Within r2SCAN+rVV10, HfCl4 adsorbed on a full inhibitor layer of octylphosphonic acid (bound by OctPO3H2 → PC8H18O3* + ½ H2; 5.4 per nm²), less one molecule per cell, on clean tungsten (110) surface (cell footprint 1.48 nm²) (remark: the reference layer relaxed to a lower form) is found to have a shortest hafnium–hydrogen distance, from the molecule to an inhibitor of 2.82 Å, a height of the precursor's Hf relative to the undisturbed layer's topmost non-H atom of 2.7 Å and a net molecular charge in the adsorbed state (Bader partitioning) of -0.11 e.